{"compound": "KFeI₄", "space_group": "P-1", "method": "r2SCAN+rVV10", "mass density [g/cm^3]": 3.83, "ΔE vs. competing phases [meV per atom]": 13, "atomisation energy per atom [eV/atom]": 2.72}
{"compound": "KTlCuFeS3", "space_group": "P2/c", "method": "r²SCAN", "mass density [g/cm^3]": 3.93, "ΔE vs. competing phases [meV per atom]": 112, "atomisation energy per atom [eV/atom]": 3.55}
{"compound": "Tl₂HgHfSe₄", "space_group": "I-42m", "method": "r2SCAN+rVV10", "mass density [g/cm^3]": 8.27, "ΔE vs. competing phases [meV per atom]": 68, "atomisation energy per atom [eV/atom]": 3.63}
{"compound": "Ca₃P₃N₇", "space_group": "C222₁", "method": "r²SCAN", "mass density [g/cm^3]": 3.18, "ΔE vs. competing phases [meV per atom]": 59, "atomisation energy per atom [eV/atom]": 4.96}
{"compound": "CrTiS₂", "space_group": "P6₃/mmc", "method": "r²SCAN", "mass density [g/cm^3]": 4.46, "atomisation energy per atom [eV/atom]": 4.76, "DOS at EF [per eV per atom]": 0.34}
{"compound": "α-quartz-type beryllium difluoride", "method": "GGA-PBEsol", "mass density [g/cm^3]": 2.29, "lab value": "BeF2 (amorphous): density 1.986 g/cm³ (298 K)"}
{"compound": "Li₂Sr₄Mg₆N₇", "space_group": "P3m1", "method": "r2SCAN+rVV10", "mass density [g/cm^3]": 3.51, "atomisation energy per atom [eV/atom]": 3.73, "DOS at EF [per eV per atom]": 0.095}
{"compound": "LaCuSnS₃", "space_group": "P2₁/m", "method": "GGA-PBEsol", "mass density [g/cm^3]": 5.38, "DOS at EF [per eV per atom]": 0.01}
{"compound": "Ba₆Fe₃Ge₅Po₅", "space_group": "R-3m", "method": "r²SCAN", "mass density [g/cm^3]": 6.22, "ΔE vs. competing phases [meV per atom]": 34, "atomisation energy per atom [eV/atom]": 4.04, "DOS at EF [per eV per atom]": 0.20}
{"compound": "W₂Os₃Be", "space_group": "P6₃/mmc", "method": "r²SCAN", "mass density [g/cm^3]": 18.73, "ΔE vs. competing phases [meV per atom]": 301, "atomisation energy per atom [eV/atom]": 7.19, "DOS at EF [per eV per atom]": 0.75}
{"compound": "CaSn(BO₃)₂", "space_group": "P-31c", "method": "r²SCAN", "mass density [g/cm^3]": 4.15, "ΔE vs. competing phases [meV per atom]": 5, "atomisation energy per atom [eV/atom]": 6.10, "lab value": "CaSn(BO3)2 (nordenskiöldine, dolomite type, R-3): density 4.2 g/cm³ (natural mineral)"}
{"compound": "NiFeO(AsO₄)", "space_group": "Pnma", "method": "r2SCAN+U", "mass density [g/cm^3]": 4.82, "ΔE vs. competing phases [meV per atom]": 12}
{"compound": "Rb₂SrHfO₄", "space_group": "P2/c", "method": "r²SCAN", "mass density [g/cm^3]": 6.08, "ΔE vs. competing phases [meV per atom]": 18, "atomisation energy per atom [eV/atom]": 5.38}
{"compound": "Mn₂BS₄", "space_group": "Fd-3m", "method": "GGA-PBE", "mass density [g/cm^3]": 4.27, "atomisation energy per atom [eV/atom]": 4.13}
{"compound": "Rb₃CrF₇", "space_group": "P4/mbm", "method": "r2SCAN+U", "mass density [g/cm^3]": 3.87, "ΔE vs. competing phases [meV per atom]": 2}
{"compound": "LuInO₃", "space_group": "Pnma", "method": "r²SCAN", "mass density [g/cm^3]": 8.90, "ΔE vs. competing phases [meV per atom]": 77, "atomisation energy per atom [eV/atom]": 5.83, "lab value": "LuInO3 (P63cm): density 8.3 g/cm³"}